First-principles data

Q: What does PBEsol give for Co2GeSi (P21/m)?
A: The volume is 12 Å³ per atom.

Q: What does MACE-MPA-0 (machine-learned potential) give for HfVO4 (P21/c)?
A: The lowest optical phonon at the zone centre (negative if imaginary) is -44.05 cm⁻¹.

Q: What does AM05 give for ordered Hf0.5Ti0.5O2 (Pmc21)?
A: The hole mass (harmonic mean over directions) is 2.945 m_e.

Q: What does LDA give for Ba2CaOsO6 (Fm-3m) (+2.25% biaxial strain in the (111) plane)?
A: The density of states within about 0.2 eV of the Fermi level is 0.684 states/eV per atom, the spin polarisation near the Fermi level is 19.30 % and the largest spin moment on one atom is 0.339 μB.

Task: estimate the vdW-DF-cx result for K3PBr6 (Fm-3m).
Answer: energy of formation -1.6 eV per atom

Q: What does PET-OMAD-S (machine-learned potential) give for ZnSe (P6222)?
A: The lowest optical phonon at the zone centre (negative if imaginary) is 45.61 cm⁻¹.

Task: estimate the rev-vdW-DF2 result for HfC (P3m1).
Answer: density 11.18 g/cm³, mean distance to the nearest neighbour 2.042 Å, lattice constant a 3.198 Å, lattice constant c 9.589 Å and mean distance from the Hf site to its first shell of neighbours 2.146 Å
In the lab, HfC (Fm-3m) shows a density of 12.6 g/cm³ (theoretical density).

Q: What does PBE give for cubic SrNbO3 (remark: without LO-TO splitting)?
A: The top optical phonon is 579 cm⁻¹.

Q: What does PBE+U give for Mn3O2F4 (P42/mnm)?
A: The largest spin moment on one atom is 4.620 μB.

Q: What does SevenNet-0 (machine-learned potential) give for ordered Hg0.25Zn0.75S (P3m1)?
A: The energy of formation is -0.6 eV per atom.

Q: What does LDA give for CuAu-ordered Al0.5Ga0.5As (P-4m2)?
A: The lowest optical phonon at the zone centre (negative if imaginary) is 84.17 cm⁻¹.

Task: estimate the PBE result for BaNCOCl (P21/m).
Answer: mean electron mass 0.80 electron masses